Simulation summary

Within r²SCAN+rVV10, Cs2Cu2ThTe4 (C2/m) is found to have a valence-band separation Ev1 − Ev2 of 0.15 eV.

K2CdSnCl6 (R3) was studied in r²SCAN+rVV10, where its valence-band separation Ev1 − Ev2 equals 1.70 eV.

Mg(ClO4)2·2H2O (C2/m) was studied in r²SCAN+rVV10, where its valence-band separation Ev1 − Ev2 equals 0.00 eV.

Ba3Sc4O9 (R-3m) was studied in r2SCAN meta-GGA, where its valence-band separation Ev1 − Ev2 equals 0.10 eV.

Ba8Ga10O5(BO3)12 (P-1) was studied in r2SCAN meta-GGA, where its valence-band separation Ev1 − Ev2 equals 0.00 eV.

Mg3MoO6 (R-3) was studied in r2SCAN meta-GGA, where its valence-band separation Ev1 − Ev2 equals 0.12 eV.

Within r²SCAN+rVV10, Cs4PoSe (P4/mmm) is found to have a valence-band separation Ev1 − Ev2 of 0.00 eV.

C10H21NO7Zn (P-1) was studied in r²SCAN+rVV10, where its valence-band separation Ev1 − Ev2 equals 0.01 eV.

Within r2SCAN meta-GGA, Ga4O3(BO3)2 (C2/m) is found to have a valence-band separation Ev1 − Ev2 of 0.01 eV.

CdScO(AsO4) (C2/c) was studied in r2SCAN meta-GGA, where its valence-band separation Ev1 − Ev2 equals 0.03 eV.

Within r2SCAN meta-GGA, Y(SO4)(OH) (P21/c) is found to have a valence-band separation Ev1 − Ev2 of 0.00 eV.

Within r²SCAN+rVV10, C8H5BrN2S (P-1) is found to have a valence-band separation Ev1 − Ev2 of 0.15 eV.

KScSnF6 (P3) was studied in r2SCAN meta-GGA, where its valence-band separation Ev1 − Ev2 equals 2.17 eV.

Within r2SCAN meta-GGA, MgZrRuSn (F-43m) is found to have a valence-band separation Ev1 − Ev2 of 0.00 eV.

Li(NH3)2NH2 (C2221) was studied in r²SCAN+rVV10, where its valence-band separation Ev1 − Ev2 equals 0.00 eV.

Rb3GaF6 (P-1) was studied in r2SCAN meta-GGA, where its valence-band separation Ev1 − Ev2 equals 0.00 eV.